Simulation summary

DFT-r2SCAN run on amorphous In-Zn mixed oxide with a molar In-to-Zn ratio of 1:5, O atom (bonded to 3 In and 1 Zn at 2.06 to 2.22 Å), quenched sample no. 4, free of defects (remark: such values missed their lab check; a learned potential made the glass; the sign means little, as η is near 1) finished: ¹⁷O quadrupole coupling constant (C_Q) = 2.66 MHz, quadrupolar asymmetry parameter η_Q = 0.94
DFT-r2SCAN run on SiGe (F-43m) at 6.25% Be occupancy of the Ge site (1.5×10²¹ Be atoms per cm³), ordered alloy phase, periodic dopants in the neutral charge state, undoped r2SCAN lattice vectors, spin-orbit effects omitted (remark: not checked against measurements) finished: ratio of free-hole concentration to dopant concentration = 2
r2SCAN+rVV10 run on OH-covered monoclinic HfO2(-111) (2.3 terminal OH nm⁻², 2.3 bridging OH nm⁻²), band of the skeletal bend at Si bonded to C, two Cl and two O (one mode per cell) at the reacting site after the step O-H* + Si(nPr)Cl3 → O-Si(nPr)Cl2* + HCl, 1.3 nm² per periodic cell (remark: not checked against measurements; the product may have lower forms) finished: absolute IR intensity A per cell (E-field perpendicular to the surface) = 0.0 km/mol
DD-r2SCAN run on 4H-SiC (No. 186), Al-F pair (Al_Si–F_i), Si_h site, net magnetic moment 1 μB when the charge is -1 and 0 μB when it is -2 (remark: one charge is never the lowest (negative U); the pair isn't bound at some charges) finished: configuration coordinate displacement ΔQ for the -1/-2 transition = 1.92 amu^½ Å, largest single-atom relaxation between charge states -1 and -2 = 0.25 angstrom
PBEsol on rescaled r2SCAN geometries run on W2N (I41/amd), free-standing 1.13 nm thick (101) film, 18 atomic layers, both faces W-terminated and cut 0.94 Å above the next N/W layer, 300 K, current along [1-1-1] (remark: not checked against measurements; functionals differ widely on its moments) finished: ballistic Landauer conductance per width = 6.42 G₀/nm, ballistic conductance per unit cross-sectional area = 0.442 ×10¹⁵ S/m², Sharvin conductance per unit area relative to the bulk value = 0.525, fraction of bulk conductivity at the same constant scattering time = 0.240
DD-r2SCAN run on sapphire (Al2O3), interstitial Ta (Ta_i), total magnetic moment 1 μB for q = +2 and 2 μB for q = +1 (remark: one charge is never the lowest (negative U); such values missed their lab check) finished: FWHM at 0 K of the luminescence from electron capture by a centre of charge +2 = 0.69 eV, emission FWHM at 0 K for hole capture in charge state +1 = 0.69 eV
LAK on r2SCAN geometries run on amorphous 2:1:3 indium-gallium-zinc oxide, Zn atom (bonded to 4 O; 3.23 Å from the defect) at interstitial H (charge -1; as a hydroxyl; nearest metals Ga at 2.3 Å, In at 2.7 Å, Zn at 2.7 Å, In at 2.9 Å and In at 3.0 Å) (remark: such values missed their lab check; a learned potential made the glass; the structure isn't a minimum in HSE06; it may ionize in a larger cell; metals trap two of the electrons, and in HSE06 such forms are almost never as stable as charge +1; the sign means little, as η is near 1) finished: electric quadrupole interaction constant C_Q(⁶⁷Zn) = 12.6 MHz
PBE0-D3(BJ) on r2SCAN+rVV10 geometries run on amorphous GeS2, one H2O molecule, at one cell's bottleneck, centred 2.58 Å from the nearest atom of the undisturbed glass, closest contact H to S 2.44 Å (remark: not checked against measurements; a learned potential made the glass; what the saddle joins is unconfirmed; the barrier is only a lower bound for its path; one of the path's saddles is unconfirmed, so the barrier may be too low; a lower path may be missing) finished: permeation energy barrier ΔE_perm (top of the easiest pathway through the glass, with the free gas as zero) = 0.21 eV, E_a for diffusion (highest transition state on the easiest route through the glass vs. the most stable site) = 1.62 eV
DFT-r2SCAN run on cubic In2O3, N-Zn pair (N_O–Zn_In), lowest-energy configuration for each charge state (remark: not checked against measurements) finished: lowest principal value of the force dipole tensor at defect charge q = +4, Fermi level at the top of the valence band (positive when it dilates the crystal) = 14.2 eV, P_2 (principal elastic dipole components ordered P_1 ≤ P_2 ≤ P_3, positive = expansive), q = +4, E_F = E_VBM = 17.4 eV, largest principal value of the elastic dipole tensor in charge state +4 with the Fermi level at the VBM (positive for lattice expansion) = 20.6 eV
DD-PBE0 on HSE06 geometries run on AlN, Mg-vacancy pair (Mg_Al–V_Al), charge -1, spin 3/2, about Cs symmetry, nucleus: N with 2 Al at 1.83 Å and 1 Mg at 2.02 Å, with the most spin finished: ¹⁴N isotropic hyperfine coupling constant = 9.90 MHz, dipolar hyperfine coupling T of ¹⁴N (A∥ = A_iso + 2T) = 11.8 MHz, e²Qq/h (¹⁴N) = 5.66 MHz, site spin magnetisation (Voronoi-cell integration) = 0.804 electrons
harmonic transition-state theory on rev-vdW-DF2 run on SiFI2* → SiI2* + F* on Co/Si-terminated CoSi2(110) (remark: this method missed its lab check on barriers) finished: log10 k_f(200 °C) in s⁻¹ = 4.0, log10 k_f(300 °C) in s⁻¹ = 5.5, log10 k_f(400 °C) in s⁻¹ = 6.5
DFT-r2SCAN run on amorphous Ga-Zn mixed oxide with a molar Ga-to-Zn ratio of 1:1, O atom (bonded to 2 Ga and 1 Zn; 3.59 Å from the defect) at an O vacancy (charge +2; the missing O was bonded to 1 Ga and 3 Zn; nearest metals Ga at 2.2 Å, Zn at 2.7 Å, Zn at 2.8 Å, Zn at 2.8 Å and Zn at 3.1 Å) (remark: not checked against measurements; a learned potential made the glass; includes a lasting rearrangement of the glass; without the cell's charged background, about 0.2 eV higher per unit of positive charge; with the core hole its sign may differ) finished: initial-state ΔBE(O 1s) vs. the O mean in the defect-free film = 0.15 eV, initial-state O 1s core-level shift (CLS) from the same atom's binding energy in the pristine structure = 0.08 eV